DFT results

| Formula | Symmetry | Case | Functional | Calculated band gap [eV] |
|---|---|---|---|---|
| Cs3H2F(110) surface | I4/mmm, no. 139 | 9.2 Å slab | HSE06 | 3.07 |
| Pt3Sn4(001) surface | C2/m, no. 12 | 10.8 Å slab | optB88-vdW | 0.00 |
| Y3Co2 | - | (0001)-oriented film, ~12 Å thick, outermost Y replaced by La | r2SCAN | 0.00 |
| SrMgGa4 | P-6m2 | (11-20) surface, 6.6 Å film | r2SCAN | 0.00 |
| AuBiO2 | - | (001) film, about 12 Å thick (on the ordered crystal's own axes) | HISS | 2.56 |
| Sc3Ir2Zn(101) surface | P4/mmm, no. 123 | 9.1 Å slab | r2SCAN+D3(BJ)-ATM | 0.00 |
| Fe2Co | P-3m1, no. 164 | - | LDA | 0.00 |
| Sn2S2TeSe | Pmc21 | - | r2SCAN | 0.00 |